First-principles data

HSE06 hybrid DFT run on orthorhombic TlIn4I5 (Immm, orthorhombic) finished: calculated largest energy gap near the Fermi level = 1.853 eV, calculated HOMO-LUMO gap = 1.853 eV
r2SCAN meta-GGA run on orthorhombic AgGaS2(010) surface, slab thickness = 11.9 Å finished: EA = 4.12 eV
r2SCAN meta-GGA run on MgZn2S2Te (P3m1) finished: calculated largest energy gap near the Fermi level = 1.001 eV, calculated HOMO-LUMO gap = 1.001 eV
r²SCAN+D3(BJ)-ATM run on tetragonal In3Al2N5 (I-4m2, tetragonal), neutral nitrogen-site vacancy (V_N) (site 2 of 3), 50-atom supercell, referenced to the pure elements finished: formation enthalpy = 3.21 eV
HSE06 hybrid DFT run on triclinic BiTaO4 (P-1, triclinic), gallium at the bismuth position (Ga_Bi) (site 1 of 2), 1 of 4 replaced finished: substitution energy = -0.97 eV
r²SCAN+rVV10 run on Rb2CrCl4 (I4/mmm) finished: total magnetic moment per atom = 0.57 μB/atom
EAM (force field) run on monoclinic Au5Cu2 (C2/c, monoclinic) finished: volume = 15.0 Å³ per atom
DFT (PBEsol) run on Tb2BiO2 (I4/mmm), (100) surface, 7.7 Å film finished: average DOS within approximately ±0.2 eV of the Fermi level = 2.791 states/eV per atom, spin polarization near the Fermi level = -93.70 %, largest on-site spin moment = 5.791 Bohr magnetons
BEEF-vdW run on tetragonal MgLaIrGe2(100) surface (I-4m2, tetragonal), slab thickness = 10.4 Å finished: work function φ = 3.88 eV
r2SCAN meta-GGA run on monoclinic Hf5TiN6 (P2/m, monoclinic), carbon at the nitrogen position (C_N) (site 4 of 4), 1 of 12 replaced finished: average DOS within approximately ±0.4 eV of the Fermi level = 0.320 states/eV per atom
r²SCAN+D3(BJ) run on trigonal Cu2PtC6N8H6 (P-3m1, trigonal), neutral copper-site vacancy (V_Cu), 69-atom supercell finished: net μ_spin per cell = 1 Bohr magnetons, largest on-site spin moment = 0.193 Bohr magnetons
MACE-MPA-0 (machine-learned potential) run on ScNi2Zn (P4/mmm), (110) surface, 4.4 Å film finished: surface formation energy = 1.15 J m-2
r²SCAN0 run on triclinic HfTiS3Se (P-1, triclinic) (remark: doubtful: a reported test of magnetic order or of stability may not show what is said of it) finished: calculated largest energy gap near the Fermi level = 1.479 eV, calculated HOMO-LUMO gap = 1.479 eV
r2SCAN meta-GGA run on tetragonal Th2NBiO (I-4m2, tetragonal) finished: GH = 47.89 GPa, Hill-averaged Young's modulus = 124.0 GPa, elastic stiffness constant C11 = 212.3 GPa, elastic stiffness constant C12 = 52.39 GPa, elastic stiffness constant C13 = 58.25 GPa, elastic stiffness constant C33 = 150.4 GPa
r²SCAN+rVV10 run on orthorhombic Sn2SbSe4(100) surface (Fdd2, orthorhombic), slab thickness = 6.9 Å finished: work function φ = 5.40 eV
HISS run on monoclinic Ba3Zn4Ge2(110) surface (C2/m, monoclinic), slab thickness = 16.5 Å finished: average DOS within approximately ±0.2 eV of the Fermi level = 0.457 states/eV per atom